PBEsol on HSE06 geometries run on aluminium nitride (AlN), molybdenum replacing aluminum, charge +2, spin 1/2, about Cs symmetry, nucleus: Al with 4 N at 1.85 to 1.95 Å, 3.17 Å from the atom with the most spin, mean of 2 alike (remark: the isotropic part lacks core polarization) finished: isotropic hyperfine parameter a for ²⁷Al = 19.0 MHz, ²⁷Al anisotropic hyperfine constant b (A∥ = a + 2b) = 1.70 MHz
PBEsol on HSE06 geometries run on alpha-aluminum(III) oxide (space group R-3c, no. 167), interstitial nickel atom, charge +3, spin 1/2, about Ci symmetry, nucleus: Al with 6 O at 1.80 to 2.12 Å, 2.85 Å from the atom with the most spin, mean of 2 alike (remark: the isotropic part lacks core polarization) finished: isotropic hyperfine parameter a for ²⁷Al = -3.54 MHz, ²⁷Al anisotropic hyperfine constant b (A∥ = a + 2b) = 0.64 MHz
DD-PBE0 on HSE06 geometries run on hafnium(IV) oxide (HfO2) (space group Pca21, no. 29), aluminum replacing hafnium complexed with fluorine replacing oxygen, charge +1, spin 1/2, on the O site with 3 Hf at a mean 2.10 Å, about C1 symmetry, nucleus: Al with 5 O at 1.88 to 1.98 Å, part of the defect, 1.89 Å from the atom with the most spin (remark: a lower, rearranged state exists; the electron may be partly the host's own; the isotropic part lacks core polarization) finished: isotropic hyperfine parameter a for ²⁷Al = -33.2 MHz, ²⁷Al anisotropic hyperfine constant b (A∥ = a + 2b) = 0.74 MHz
DFT-HSE06 run on cubic Y2O3 (space group Ia-3), Al on Y's site next to a vacancy of O, charge -1, spin 1/2, on the Y site with 6 O at a mean 2.28 Å, about C1 symmetry, nucleus: Al with 2 O at 1.80 to 1.81 Å, part of the defect, 3.31 Å from the atom with the most spin (remark: the isotropic part lacks core polarization) finished: isotropic hyperfine parameter a for ²⁷Al = -117 MHz, ²⁷Al anisotropic hyperfine constant b (A∥ = a + 2b) = 16.6 MHz